compound, system, method, remark, result
O on N's site with added H near the interface of Al2O3 on GaN(0001), "4.1 Å into the GaN from interface 1, the Ga face, (0001), of GaN against Al2O3", DFT-r2SCAN, one site in one model; not checked against measurements, "H binding energy at fixed charge state q = +1 (free-atom reference, positive = bound) -0.35 eV"
Fe on Ga's site with added H near the interface of Si3N4 on the polar faces of GaN, "3.2 Å into the GaN from interface 1, the Ga face, (0001), of GaN against Si3N4", DFT-r2SCAN, one site in one model; its depth differs with its charge; not checked against measurements, "H binding energy at fixed charge state q = 0 (free-atom reference, positive = bound) 2.22 eV; H binding energy at fixed charge state q = -1 (free-atom reference, positive = bound) 1.32 eV; H removal energy referenced to the free atom at E_F = (E_c + E_v)/2 of GaN (positive if bound) 2.22 eV; H binding energy E_b (free-atom reference, positive if bound, E_F at the GaN CBM) 2.07 eV"